First-principles data

formula; space group; theory; remark; result; experiment
tetragonal Ni₃Fe; I4/mmm, No. 139; PBEsol; -; net moment 1.12 μB/atom; Ni3Fe (Cu3Au type, Pm-3m): saturation moment per atom 1.2 μB (0 K, ordered state)
orthorhombic WMoTe₄; Pmma, No. 51; r2SCAN; doubtful; hole mass (harmonic mean over directions) 1.330 m_e; -